Formula & Space group & Method & Remark & Result & observed \\
\hline
LaMg2Ni & Cmcm & DFT (r2SCAN) & - & mass density 4.58 g/cc; decomposition energy (negative if stable) -14 meV/atom; energy of cohesion 3.21 eV atom⁻¹; DOS at the Fermi level 0.61 per eV per atom & - \\
hexagonal Ho$_3$CuGeS$_7$ & P6$_3$ & DD-r2SCANH & 4f levels left out & calculated bandgap energy 2.97 eV & - \\
AgCr5S8 & P21/m & DFT (r2SCAN) & - & V/N 18.2 Å3/atom & - \\
monoclinic InAl$_2$P$_3$ & Cc & the RPA on formation and cohesion (on r2SCAN's orbitals) & from fcc In & formation energy from exact exchange plus RPA correlation (EXX+RPA) -0.64 eV atom⁻¹ & - \\
triclinic FeP$_4$O$_{11}$ & P$\bar{1}$ & r2SCAN+U & the magnetic order is undecided & max. atomic moment 3.47 μB; saturation magnetization 0.00 T; energy of the lowest non-ferromagnetic order relative to the ferromagnetic state -1 meV per magnetic atom & - \\
hexagonal Ba$_3$ScB$_9$O$_{18}$ & P6$_3$/m & diffusion Monte Carlo on cohesion (with LDA's fixed nodes, against r2SCAN) & - & ΔE$_{coh}$ (DMC − DFT) -0.05 eV atom⁻¹ & - \\
Fe3Al & Fm-3m & DFT (r2SCAN) & - & max. atomic moment 2.64 μB; saturation magnetization 1.79 T; absolute DOS spin polarization at E$_F$ 70 %; energy of the lowest non-ferromagnetic order relative to the ferromagnetic state 120 meV per magnetic atom & ordered moment 2.16 μB (DO3, for Fe, 298 K, Fe_II site (8 Fe neighbours), spin moment, neutron diffraction), saturation magnetisation 1.4 T \\
tetragonal Y$_2$O$_2$Te & I4/mmm & DFT (r2SCAN) & - & net magnetization 0.00 μB/atom & - \\
Ba2VO4 & P21/c & r2SCAN+U & - & mass density 5.33 g/cc; decomposition energy (negative if stable) -8 meV/atom & - \\
monoclinic K$_2$NHS$_2$O$_6$ & C2/c & diffusion Monte Carlo on cohesion (with LDA's fixed nodes, against r2SCAN) & - & ΔE$_{coh}$ (DMC − DFT) -0.04 eV atom⁻¹ & - \\
tetragonal BaSr$_3$SbAsO & I4mm & DFT (r2SCAN) & - & mass density 4.76 g/cc; decomposition energy (negative if stable) -2 meV/atom; energy of cohesion 4.10 eV atom⁻¹ & - \\
LiYS2 & R-3m & DFT (r2SCAN) & - & incompressibility 51 GPa & - \\